Simulation summary

O interstitial defect in the vicinity of the orthorhombic Hf₀.₅Zr₀.₅O₂(100)/a-Al₂O₃ interface, 0.6 Å into the orthorhombic Hf0.5Zr0.5O2 from interface 1, bonded to 1 Hf + 1 O + 1 Zr at charge 0, bonded to 2 Al + 1 Hf + 1 Zr at charge -2, Fermi level at the VBM of orthorhombic Hf0.5Zr0.5O2, against O2 molecules
functional: HISS
remark: one site in one model; the defect moves or rebonds away from this site; its depth differs with its charge; not checked against measurements
defect formation energy in charge state -2: 7.30 eV

Rh(PF₃) on MnP-type RhSi(011) (axes b < a < c), Si termination, precovered with 12.6 Si per nm², 1.58 nm² cell
functional: rev-vdW-DF2
remark: this method missed its lab check on clean surfaces; the search may have missed a lower arrangement of the layer
formation energy relative to Rh(s), HF(g), PH₃(g) and H₂(g): -3.84 eV
adsorption energy penalty vs. the clean surface (positive = weaker binding): -1.28 eV

La_Si near the a-La₂O₃/a-SiO₂ interface, 6.1 Å into the amorphous SiO2 from interface 1, at a site bonded to 4 O, Fermi level at the VBM of amorphous La2O3, against double hcp La and Si
functional: DFT-r2SCAN
remark: one site in one model; not checked against measurements
defect formation energy in charge state -1: 1.69 eV

a Ga vacancy near the interface of Al2O3 on As-terminated In0.5Ga0.5As(001), 8.4 Å into the In0.5Ga0.5As from interface 2, the lower As-terminated (001) face of In0.5Ga0.5As against Al2O3, at a site bonded to 4 As, Fermi level at the VBM of In0.5Ga0.5As, against α-Ga
functional: HISS
remark: one site in one model; the defect moves or rebonds away from this site; a hybrid's energy for a metal is a doubtful reference; not checked against measurements
defect formation energy in charge state 0: 4.01 eV

CH2CC adsorbed on Al-terminated Ni2Al3(10-11)
functional: r2SCAN+rVV10//rev-vdW-DF2
remark: the same calculation in rev-vdW-DF2 missed its lab check
E_form using CH₄ gas and H₂ gas as references: 3.78 eV

CCH₂CH₂CCCHCHC* on N-precovered Ir(111), 3.9 N nm⁻², 1.03 nm² cell
functional: rev-vdW-DF2
remark: this method missed its lab check on clean surfaces
E_form using CH₄ gas and H₂ gas as references: 7.99 eV
adsorption energy penalty vs. the clean surface (positive = weaker binding): 1.26 eV

CH₃CHI* on F-precovered Ru(0001), 11.8 F nm⁻², 1.02 nm² cell
functional: rev-vdW-DF2
remark: this method missed its lab check on clean surfaces
formation energy relative to CH₄(g), HI(g) and H₂(g): 1.40 eV
adsorption energy penalty vs. the clean surface (positive = weaker binding): -0.48 eV

an O vacancy near the interface of SiO2 on Si(110), 4.3 Å into the amorphous SiO2 from interface 1, at a site bonded to 2 Si, Fermi level at the VBM of Si, against O2 molecules
functional: DFT-r2SCAN
remark: one site in one model; not checked against measurements
defect formation energy in charge state +2: 8.86 eV
defect formation energy in charge state +1: 8.23 eV
defect formation energy in charge state 0: 5.58 eV

H_i in a-In-Mg-Zn-O (In:Mg:Zn = 3:1:2), mean over 3 sites with 1 In + 1 Zn around the site, Fermi level at the conduction band minimum, against ½H2
functional: DFT-HSE06
remark: a learned potential made the glass; not checked against measurements
formation energy E_f of the -1 charge state (-1 state restricted to the hydride): 0.97 eV

N vacancy near the interface of SiO2 on Si3N4 (model 2), 2.2 Å into the amorphous Si3N4 from interface 2, at a site bonded to 3 Si, Fermi level at the VBM of amorphous Si3N4, against N2 molecules
functional: DFT-r2SCAN
remark: one site in one model; not checked against measurements
defect formation energy in charge state +1: 1.47 eV
defect formation energy in charge state 0: 3.81 eV
defect formation energy in charge state -1: 5.85 eV
defect formation energy in charge state -2: 9.62 eV

C on Si's site near the interface of SiO2 on the polar faces of 4H-SiC (model 3), 4.1 Å into the amorphous SiO2 from interface 1, the Si face, (0001), of 4H-SiC against SiO2, at a site bonded to 4 O, Fermi level at the VBM of 4H-SiC, against graphite and Si
functional: DFT-r2SCAN
remark: one site in one model; not checked against measurements
defect formation energy in charge state +1: 7.31 eV

oxygen vacancy (V_O) in the vicinity of the Al₂SiO₅/GaN(0001) interface, 1.5 Å into the amorphous Al2SiO5 from interface 2, the N face, (000-1), of GaN against Al2SiO5, at a site bonded to 2 Al + 1 Si, Fermi level at the VBM of GaN, against O2 molecules
functional: HISS
remark: one site in one model; not checked against measurements
defect formation energy in charge state +1: 3.62 eV
defect formation energy in charge state 0: 6.19 eV